First-principles data

- SrCu4Zn8 (I4/mmm): r²SCAN volume 14.9 Å³ per atom
- Ca2OSe (P4/nmm): r2SCAN+rVV10 volume 20.4 Å³ per atom
- AgCuHgSnTe4 (I-4): HSE volume 32.1 Å³ per atom
- AuAlS2 (I-42d): r²SCAN volume 20.8 Å³ per atom